DFT results

| Formula | Symmetry | System | Theory | Remark | Result |
|---|---|---|---|---|---|
| monoclinic C5HfNNb3Ti2 | Cm | +4.5% shear strain between [001] and [010] | DFT (PBE) | - | electronic DOS in a window of about ±0.4 eV centered on the Fermi energy 0.300 states/eV per atom; strain-induced change in total energy 15.27 meV per atom; shearing stress (τ) 9.944 GPa |
| tetragonal Cu3O8Sn5 | P4mm | -0.75% biaxial strain in the (001) plane | DFT (PBEsol) | - | electronic DOS in a window of about ±0.4 eV centered on the Fermi energy 0.282 states/eV per atom |
| orthorhombic Co3Pd | Imm2 | no spin | DFT (PBEsol) | doubtful | electronic DOS in a window of about ±0.4 eV centered on the Fermi energy 2.550 states/eV per atom |
| trigonal C4Ge4Pb3Si5 | P3m1 | at 5 GPa | DFT (r2SCAN) | - | electronic DOS in a window of about ±0.4 eV centered on the Fermi energy 0.153 states/eV per atom |
| triclinic Pt2SSe3 | P-1 | - | DFT (LDA) | - | electronic DOS in a window of about ±0.4 eV centered on the Fermi energy 0.237 states/eV per atom |
| tetragonal Al2La3O9Ru | P4/mmm | - | LAK | - | electronic DOS in a window of about ±0.4 eV centered on the Fermi energy 0.111 states/eV per atom; spin polarisation in the vicinity of the Fermi level -72.71 % |
| orthorhombic Mo2NbS8W | Pmm2 | -2% biaxial strain in the (010) plane | r2SCAN+D3(BJ) | - | electronic DOS in a window of about ±0.4 eV centered on the Fermi energy 0.217 states/eV per atom; strain-induced change in total energy 13.28 meV per atom; mean in-plane stress (negative in compression) -6.011 GPa |
| Ti4CoNi3Si4 | Pm | +2% biaxial strain in the (001) plane, other dimensions held | SCAN | - | electronic DOS in a window of about ±0.4 eV centered on the Fermi energy 0.606 states/eV per atom |
| tetragonal CrN2Nb | P4/mmm | no spin | DFT (r2SCAN) | - | electronic DOS in a window of about ±0.4 eV centered on the Fermi energy 0.921 states/eV per atom |
| hexagonal CrFeP2Pt2 | P-62m | - | DFT (PBE) | - | electronic DOS in a window of about ±0.4 eV centered on the Fermi energy 0.610 states/eV per atom; spin polarisation in the vicinity of the Fermi level -30.73 %; highest spin moment of any atom 2.386 μB |
| trigonal Co4Cu3 | P3m1 | - | DFT (PBE) | - | electronic DOS in a window of about ±0.4 eV centered on the Fermi energy 0.764 states/eV per atom; spin polarisation in the vicinity of the Fermi level -52.22 %; highest spin moment of any atom 1.599 μB |
| orthorhombic AlAu2In3Sb6 | C222 | - | PBE+D3 | - | electronic DOS in a window of about ±0.4 eV centered on the Fermi energy 0.473 states/eV per atom |
| orthorhombic GeNi | Pnma | - | DFT (PBEsol) | - | electronic DOS in a window of about ±0.4 eV centered on the Fermi energy 0.342 states/eV per atom |
| Nb2TiCrN4 | P2/m | on the lattice of Hf2TiCrN4 | DFT (PBEsol) | - | electronic DOS in a window of about ±0.4 eV centered on the Fermi energy 0.592 states/eV per atom; highest spin moment of any atom 2.361 μB |
| orthorhombic Al9NbTaTi | Fmm2 | - | RPBE | - | electronic DOS in a window of about ±0.4 eV centered on the Fermi energy 0.273 states/eV per atom |
| trigonal In6NP3Sb2 | P3m1 | - | DFT (PBE) | - | electronic DOS in a window of about ±0.4 eV centered on the Fermi energy 0.097 states/eV per atom |